Computed values

According to DFT-r2SCAN, Ag4 Al3 Mg1 (space group Im-3m, cubic) has a formation energy of -0.04 eV per atom. According to DFT-PBE, orthorhombic CrN (space group Pmmn, orthorhombic) has a shear modulus of 153 GPa and a Young's modulus of 381 GPa. Experimentally, CrN (B1-NaCl, Fm-3m) has a Young's modulus of 400 GPa. According to DFT-r2SCAN, RbCuThS3 (space group Pnma) has a magnetic moment of 0.00 μB per atom. At the DFT-r2SCAN level, KBaAg4 (space group P6/mmm) shows a formation energy of -0.10 eV per atom. At the r2SCAN+rVV10 level, C4 Cl6 (space group C2, monoclinic) shows a formation energy of -0.07 eV per atom. At the DFT-r2SCAN level, In1 O5 Ra2 Y1 (space group Ima2, orthorhombic) shows a computed band gap of 2.14 eV. At the r2SCAN+rVV10 level, Ag1 La1 O2 (space group R-3m, rhombohedral) shows a formation energy of -2.37 eV per atom. According to DFT-HSE06, N3 W1 Y1 (space group R3c, rhombohedral) has a computed band gap of 2.51 eV. At the r2SCAN+rVV10 level, S1 Ta9 (space group P4/nmm, tetragonal) shows a magnetic moment of 0.00 μB per atom. At the PBEsol+DMFT at 600 K with a fixed double counting, paramagnetic level, Fe4 P2 Sc1 (space group P42/mnm, tetragonal) (double counting: fixed, kelvin: 600) shows a paramagnet's gap by DMFT of 0.0 eV, a mass enhancement by DMFT of 2.2, an electronic heat capacity coefficient γ by DMFT, per formula unit of 58.0 mJ/(mol K²), a paramagnet's largest lasting local moment along one axis by DMFT of 0.9 μB and a largest instantaneous local moment along one axis by DMFT of 1.99 μB. At the DFT-r2SCAN level, α-GaO(OH) (space group Pnma, orthorhombic) shows an electronic permittivity by r2SCAN of 3.48. At the r2SCAN+U level, Co1 Fe5 O8 (space group P2221, orthorhombic) shows a magnetic moment of 0.50 μB per atom.